First-principles data

short-circuited metal-insulator-metal stack (metal: Mo(110), insulator: wurtzite Al0.67Sc0.33N(0001)), 8 cation planes thick, ordered alloy with zigzag chains of the rarer cation, bcc Mo strained to fit the film, abrupt single-domain model, polarized from bottom to top, with one N vacancy in the layer of cation plane 5 from the bottom, one per 83 Å², neutral cell, planes counted from the interface that the polarization points away from by r2SCAN+rVV10 (remark: not checked against measurements) -> defect-induced band shift relative to the Fermi level in cation plane 7 -0.19 eV, defect-induced band shift relative to the Fermi level in cation plane 8 -0.06 eV